Simulation summary

formula, method, remark, result
rhombohedral B6O(0001) deposited on hexagonal WS2(0001), r2SCAN+rVV10, -, work of separation 0.411 J/m²; smallest cross-interface atomic separation 2.40 Å; interface dipole barrier 0.0215 eV
orthorhombic MoGe2(101) deposited on cubic CdS(110), r2SCAN+rVV10, this method failed a lab check: work of separation, work of separation 1.14 J/m²
Fm-3m SrO(100) on F-43m InP(100), r2SCAN+rVV10, -, work of separation 0.826 J/m²; smallest cross-interface atomic separation 2.17 Å; interface dipole barrier -2.26 eV
"hexagonal Cr2AlC(0001) deposited on hexagonal LaZn5(0001), lattice match 2", r2SCAN+rVV10, -, work of separation 4.26 J/m²; smallest cross-interface atomic separation 2.59 Å; junction contact potential 0.139 eV
cubic Fe3O4(100) deposited on cubic CrN(100), r2SCAN+rVV10, this method failed a lab check: work of separation, work of separation 2.88 J/m²
"cubic Pd(100) deposited on cubic SrPd2(100), lattice match 2", r2SCAN+rVV10, -, work of separation 3.07 J/m²; smallest cross-interface atomic separation 2.72 Å; junction contact potential 1.31 eV
P4/nmm LaOBr(001) on Fd-3m Si(100), r2SCAN+rVV10, -, work of separation 0.521 J/m²; smallest cross-interface atomic separation 2.57 Å; interface dipole barrier -0.503 eV
"cubic ZnSe(110) deposited on orthorhombic Bi2SiO5(100), lattice match 2", r2SCAN+rVV10, -, work of separation 0.682 J/m²; smallest cross-interface atomic separation 1.93 Å; interface dipole barrier 0.429 eV